Computed values

Q: What does r²SCAN+rVV10 give for Cl2 on the bare (010) surface of orthorhombic NiSi (Pnma, b the shortest lattice parameter) (coverage 0.89 per nm², reacted: split into 2 × Cl (on Si), 1 Cl-Cl bond opened) (remark: the thin slab distorts; the surface is metastable, as it has a lower form)?
A: The non-local van der Waals contribution to the adsorption energy is -0.23 eV.

Task: estimate the r²SCAN+rVV10 result for atomic N adsorbed on fluorinated bixbyite In2O3(111), with 3.4 bridging F per nm² (coverage 0.56 per nm²) (remark: the gap nearly closes, so it's sensitive to the cell and method; a bond of the surface opens).
Answer: non-local van der Waals contribution to the adsorption energy -0.11 eV, ΔZPE of adsorption 0.10 eV and maximum harmonic frequency of the adsorbate 1474 cm^-1

Q: What does r²SCAN+rVV10 give for SiH2I2 on clean Mo(110) (coverage 0.89 per nm², reacted: split into Si (on Mo), 2 × H (on Mo) and 2 × I (on Mo), 2 Si-H and 2 I-Si bonds opened)?
A: The non-local van der Waals contribution to the adsorption energy is -0.74 eV.

Q: What does r²SCAN+rVV10 give for H/β-Si3N4(0001) (6.0 NH2 nm⁻², 6.0 NH nm⁻²) (coverage 0.67 per nm²) (remark: a self-trapped state could be lower)?
A: The non-local van der Waals contribution to the adsorption energy is -0.11 eV, the ΔZPE of adsorption is 0.32 eV and the maximum harmonic frequency of the adsorbate is 3015 cm^-1.

Q: What does r²SCAN+rVV10 give for XeF2 on clean C54-TiSi2(001) (coverage 0.64 per nm², reacted: split into Xe (on Ti) and 2 × F (on Ti), 2 Xe-F bonds opened) (remark: the thin slab distorts; the surface is metastable, as it has a lower form)?
A: The non-local van der Waals contribution to the adsorption energy is -0.17 eV.